Y5As3 in P-31m, silicon replacing arsenic, 1 of 18 replaced by r2SCAN+SOC => near-Fermi-level density of states (DOS, window half-width ≈ 0.4 eV) 0.668 states/eV per atom
CoNb8 in I4/mmm by HSE06 => near-Fermi-level density of states (DOS, window half-width ≈ 0.4 eV) 0.729 states/eV per atom
GaMoNbTi in P4mm, germanium replacing gallium, 1 of 8 replaced by HSE06 => near-Fermi-level density of states (DOS, window half-width ≈ 0.4 eV) 0.329 states/eV per atom
AlZn5Y6 in Cmmm, neutral zinc-site vacancy (site 3 of 3), 36 atoms/cell by r2SCAN => near-Fermi-level density of states (DOS, window half-width ≈ 0.4 eV) 0.760 states/eV per atom
WTiSi in Pnma, magnesium replacing titanium, 1 of 8 replaced by HSE06 => near-Fermi-level density of states (DOS, window half-width ≈ 0.4 eV) 0.289 states/eV per atom
PdNiMn2 in P4/mmm by BEEF-vdW => near-Fermi-level density of states (DOS, window half-width ≈ 0.4 eV) 0.598 states/eV per atom, spin polarisation of the electronic states near the Fermi level -43.53 %, largest local spin magnetic moment μ_spin 3.709 μ_B, magnetocrystalline anisotropy energy (positive for an easy axis) -0.015 meV atom⁻¹, magnetocrystalline anisotropy constant K (K > 0 for an easy axis) -0.183 MJ/m³, m_L (most magnetic element) 0.011 μ_B
TiAl2 in I41/amd, Co substituting for Ti, 1 in 8 by PBEsol => near-Fermi-level density of states (DOS, window half-width ≈ 0.4 eV) 0.519 states/eV per atom, spin polarisation of the electronic states near the Fermi level -1.81 %, net spin magnetisation per cell 0.446 μ_B, largest local spin magnetic moment μ_spin 0.282 μ_B
LaYSc2Zn2In2 in P-4m2 by HISS => near-Fermi-level density of states (DOS, window half-width ≈ 0.4 eV) 0.565 states/eV per atom, Voigt–Reuss–Hill shear modulus 33.52 GPa, Hill-averaged Young's modulus 85.49 GPa, maximum zone-centre vibrational frequency of the computational cell 209.2 cm⁻¹, polycrystalline Poisson's ratio ν (Hill average) 0.275, isotropic aggregate V_P 4.304 km/s
Sn7Co3 in Im-3m, neutral tin-site vacancy (7-fold site), 40 atoms/cell by TPSS => near-Fermi-level density of states (DOS, window half-width ≈ 0.4 eV) 0.467 states/eV per atom
GaNi2Ca in P63/mmc, neutral antisite nickel on the gallium sublattice, 32 atoms/cell by HSE06 => near-Fermi-level density of states (DOS, window half-width ≈ 0.4 eV) 0.416 states/eV per atom
Rh2SrB2N in I4/mmm, neutral antisite boron on the nitrogen sublattice, 30 atoms/cell by r2SCAN+SOC => near-Fermi-level density of states (DOS, window half-width ≈ 0.4 eV) 0.304 states/eV per atom
Ga6IrBa in P4/mmm by HSE06 => near-Fermi-level density of states (DOS, window half-width ≈ 0.4 eV) 0.323 states/eV per atom
Ni3IrSi4 in R3 by N12 => near-Fermi-level density of states (DOS, window half-width ≈ 0.4 eV) 0.300 states/eV per atom
Ir2CaGe2 in I4/mmm, neutral calcium-site vacancy, 25 atoms/cell by r2SCAN => near-Fermi-level density of states (DOS, window half-width ≈ 0.4 eV) 0.318 states/eV per atom
FeIrCaGe2 in I-4m2 by r2SCAN => near-Fermi-level density of states (DOS, window half-width ≈ 0.4 eV) 0.549 states/eV per atom, spin polarisation of the electronic states near the Fermi level -12.90 %, largest local spin magnetic moment μ_spin 2.803 μ_B
L12 Al3Ti, lead replacing titanium, 12.5% Pb-doped by r2SCAN => near-Fermi-level density of states (DOS, window half-width ≈ 0.4 eV) 0.523 states/eV per atom
W3TaS8 in Imm2 by HSE06+D3(BJ) => near-Fermi-level density of states (DOS, window half-width ≈ 0.4 eV) 0.171 states/eV per atom
NiPtY2C in P4/mmm, gold replacing nickel, 1 of 6 replaced by HISS => near-Fermi-level density of states (DOS, window half-width ≈ 0.4 eV) 0.346 states/eV per atom
W2B in I4/mcm, hafnium replacing tungsten, 1 of 16 replaced by optB88-vdW => near-Fermi-level density of states (DOS, window half-width ≈ 0.4 eV) 0.513 states/eV per atom
Pd3IrNb4Si4 in Pm, tantalum replacing niobium (site 3 of 4), 1 of 8 replaced by r2SCAN => near-Fermi-level density of states (DOS, window half-width ≈ 0.4 eV) 0.488 states/eV per atom
TaTcIrAl in F-43m, Nb substituting for Ta, 25% Nb by r2SCAN => near-Fermi-level density of states (DOS, window half-width ≈ 0.4 eV) 0.051 states/eV per atom
Al8TaTi3 in Amm2, neutral titanium-site vacancy (site 1 of 3), 36 atoms/cell by HSE06 => near-Fermi-level density of states (DOS, window half-width ≈ 0.4 eV) 0.296 states/eV per atom
Ti2CaO4 in Cmcm, phosphorus replacing oxygen (next to 2 Ca and 3 Ti), 1 of 24 replaced by HSE06 => near-Fermi-level density of states (DOS, window half-width ≈ 0.4 eV) 0.098 states/eV per atom
Ba3SbO6 in R-3 by r2SCAN => near-Fermi-level density of states (DOS, window half-width ≈ 0.4 eV) 0.807 states/eV per atom
Au3LaAs2 in P-1 by BEEF-vdW => near-Fermi-level density of states (DOS, window half-width ≈ 0.4 eV) 0.202 states/eV per atom
Al6Ag6La in C2/m, neutral boron interstitial, 26 atoms/cell by r2SCAN+D4 => near-Fermi-level density of states (DOS, window half-width ≈ 0.4 eV) 0.271 states/eV per atom
Al5W in P6322, tantalum replacing tungsten, 1 of 6 replaced by SCAN+rVV10 => near-Fermi-level density of states (DOS, window half-width ≈ 0.4 eV) 0.182 states/eV per atom
TlLu3C in Pm-3m, chlorine replacing carbon, 1 of 8 replaced by TM => near-Fermi-level density of states (DOS, window half-width ≈ 0.4 eV) 0.289 states/eV per atom
ordered CaIrGe0.5Si0.5 in P4mm by r2SCAN+rVV10 => near-Fermi-level density of states (DOS, window half-width ≈ 0.4 eV) 0.445 states/eV per atom
Ti4AgIn3 in Fmmm, Al substituting for In (next to 4 Ag and 8 Ti), 1 in 12 by r2SCAN => near-Fermi-level density of states (DOS, window half-width ≈ 0.4 eV) 0.962 states/eV per atom
SnZr2 in P63/mmc by r2SCAN => near-Fermi-level density of states (DOS, window half-width ≈ 0.4 eV) 0.561 states/eV per atom
InLa7 in Fm-3m by HSE06 => near-Fermi-level density of states (DOS, window half-width ≈ 0.4 eV) 1.194 states/eV per atom